MVS predicts that PtY₂Te in No. 160 has a density of electronic states g(E) within roughly 0.2 eV on either side of the Fermi level of 0.288 states/eV per atom and a Fermi velocity averaged over the Fermi surface of 3.583 10⁵ m/s.
HSE gives the (311) surface of L12 Pt3Ag in Pm-3m (4.8 Å film) a density of electronic states g(E) within roughly 0.2 eV on either side of the Fermi level of 0.518 states/eV per atom.
GGA-PBEsol predicts that Pd₇ZrAs₂ in No. 139 has a density of electronic states g(E) within roughly 0.2 eV on either side of the Fermi level of 0.439 states/eV per atom, a VRH shear modulus G of 45.78 GPa, a modulus of elasticity (Hill average) of 126.1 GPa, a stiffness matrix element C11 of 223.4 GPa, a stiffness matrix element C12 of 134.1 GPa and a stiffness matrix element C13 of 156.0 GPa.
HSE12s gives the NiCo₂Y₃ (1 1 0) surface in No. 123 (7.0 Å slab) a density of electronic states g(E) within roughly 0.2 eV on either side of the Fermi level of 0.803 states/eV per atom, a spin polarisation of the electronic states near the Fermi level of -15.30 % and a largest local spin magnetic moment μ_spin of 1.851 μ_B.
GGA-PBEsol gives the Nb₄C₂SiGe (112̄0) surface in No. 187 (8.0 Å slab) a density of electronic states g(E) within roughly 0.2 eV on either side of the Fermi level of 0.524 states/eV per atom.
rVV10 gives Pt₃TeS₂Se₃ in No. 8 a density of electronic states g(E) within roughly 0.2 eV on either side of the Fermi level of 0.224 states/eV per atom.
r²SCAN+D3(BJ) predicts that the CuSc₄Mg₃ (1 1 0) surface in No. 123 (9.2 Å slab) (remark: doubtful) has a density of electronic states g(E) within roughly 0.2 eV on either side of the Fermi level of 1.183 states/eV per atom.
mTASK gives a (110) slab of Ag₅Ba₃ (approximately 9 Å thick) a density of electronic states g(E) within roughly 0.2 eV on either side of the Fermi level of 0.386 states/eV per atom.
r²SCAN+SOC predicts that the ZrSc₂YSb₂ (1 0 0) surface in No. 107 (6.2 Å slab) has a density of electronic states g(E) within roughly 0.2 eV on either side of the Fermi level of 0.999 states/eV per atom.
r²SCAN gives the (010) surface of Hf2NbAl in Cmcm (9.9 Å film) a density of electronic states g(E) within roughly 0.2 eV on either side of the Fermi level of 1.128 states/eV per atom.
PBEsol+SOC predicts that the (311) surface of gamma′-Ni3Al in Pm-3m (4.2 Å film) has a density of electronic states g(E) within roughly 0.2 eV on either side of the Fermi level of 1.186 states/eV per atom, a largest local spin magnetic moment μ_spin of 0.340 μ_B and a largest absolute orbital contribution to an atom's magnetic moment of 0.044 μ_B.
HSE gives the MoW₃Ta₃ (112̄0) surface in No. 160 (9.0 Å slab) a density of electronic states g(E) within roughly 0.2 eV on either side of the Fermi level of 0.621 states/eV per atom.
HSE predicts that CrTi2MoN4 in P3m1 (remark: doubtful: the average over energy may be far from the value at the Fermi level itself, and can even change the other way) has a density of electronic states g(E) within roughly 0.2 eV on either side of the Fermi level of 0.424 states/eV per atom.
MGGAC gives ZrPtCuAl in F-43m a density of electronic states g(E) within roughly 0.2 eV on either side of the Fermi level of 0.329 states/eV per atom and a Fermi velocity averaged over the Fermi surface of 3.822 10⁵ m/s.
WC gives the Al₂CoY (0 0 1) surface in No. 63 (14.0 Å slab) a density of electronic states g(E) within roughly 0.2 eV on either side of the Fermi level of 0.685 states/eV per atom.
r²SCAN+rVV10 predicts that the Al₃Co (0001) surface in No. 194 (3.7 Å slab) has a density of electronic states g(E) within roughly 0.2 eV on either side of the Fermi level of 0.685 states/eV per atom, a spin polarisation of the electronic states near the Fermi level of 72.82 % and a largest local spin magnetic moment μ_spin of 0.588 μ_B.
r²SCAN gives the PdMg₅ (1 1 0) surface in No. 123 (9.1 Å slab) (remark: doubtful) a density of electronic states g(E) within roughly 0.2 eV on either side of the Fermi level of 0.346 states/eV per atom.
HSE gives the (100) surface of MnNi5 in Cmmm (3.5 Å film) a density of electronic states g(E) within roughly 0.2 eV on either side of the Fermi level of 0.253 states/eV per atom, a spin polarisation of the electronic states near the Fermi level of -38.34 % and a largest local spin magnetic moment μ_spin of 4.334 μ_B.
MGGAC predicts that the (100) surface of Sc2Co2Zn in Immm (9.8 Å film) has a density of electronic states g(E) within roughly 0.2 eV on either side of the Fermi level of 0.712 states/eV per atom.
vdW-DF-cx gives the Ni₂RhSc₄ (0001) surface in No. 166 (21.6 Å slab) a density of electronic states g(E) within roughly 0.2 eV on either side of the Fermi level of 0.623 states/eV per atom.
GGA-PBEsol gives a (110) slab of In₂Ir (~9 Å thick, outermost In replaced by Zn) (remark: doubtful) a density of electronic states g(E) within roughly 0.2 eV on either side of the Fermi level of 0.507 states/eV per atom.
BEEF-vdW gives the TiZrSi (1 0 0) surface in No. 129 (5.6 Å slab) a density of electronic states g(E) within roughly 0.2 eV on either side of the Fermi level of 1.477 states/eV per atom.
WC gives the (110) surface of HfPdCuIn in F-43m (13.6 Å film) a density of electronic states g(E) within roughly 0.2 eV on either side of the Fermi level of 0.563 states/eV per atom.
GGA-PBEsol predicts that the AuIrTi (1 0 0) surface in No. 12 (4.4 Å slab) (remark: doubtful) has a density of electronic states g(E) within roughly 0.2 eV on either side of the Fermi level of 0.729 states/eV per atom.